Simulation summary

YZrGa3 [Cmcm], (010) surface by r2SCAN -> γ_surf 1.6 J/m²
NdZnSbO [P4/nmm], (101) facet by r2SCAN -> γ_surf 0.7 J/m²
K3Se5 [P1], (010) surface by r2SCAN (remark: may be polar) -> γ_surf 0.2 J/m²
BiCd4O(BO3)3 [Cm], (010) facet by r2SCAN -> γ_surf 1.6 J/m²
CsKTe [P4/nmm], (101) facet by r2SCAN+rVV10 -> γ_surf 0.2 J/m²
YRh4Ge2 [Pnma], (210) surface by r2SCAN -> γ_surf 1.7 J/m²
SrSn2O3 [Pnma], (010) facet by r2SCAN+rVV10 -> γ_surf 0.2 J/m²
TaNb12In3 [Pmmm], (100) surface by r2SCAN -> γ_surf 2.2 J/m²
PdIn6Sn2 [Amm2], (010) facet by r2SCAN+rVV10 -> γ_surf 0.6 J/m²
TaMo3 [Pm-3n], (211) facet by r2SCAN -> γ_surf 3.0 J/m²
Ni4Pd5 [Immm], (103) surface by r2SCAN+rVV10 -> γ_surf 1.9 J/m²
SrCa3Mg4Si8O24 [P2], (110) surface by r2SCAN+rVV10 -> γ_surf 1.4 J/m²
Sm3TiSb5 [P63/mcm], (11-20) facet by r2SCAN -> γ_surf 0.7 J/m²
In3Sn10Bi3 [P-62m], (0001) facet by r2SCAN+rVV10 -> γ_surf 0.4 J/m²